With DFT (PBEsol), we obtain for Ca₆SnGeO₂ (Fm-3m, No. 225) a ΔE_f of -1.67 eV/atom. Calculations on HfTi₃ (Imm2, No. 44) with PET-MAD-S 1.6 (machine-learned potential) yield a ΔE_f of 0.04 eV/atom. Calculations on Al4PN3 (P-43m) with DFT (PBEsol) yield a ΔE_f of -1.00 eV/atom. Calculations on CuPt-ordered InAlP₂ with DFT (PBE) yield a ΔE_f of -0.40 eV/atom.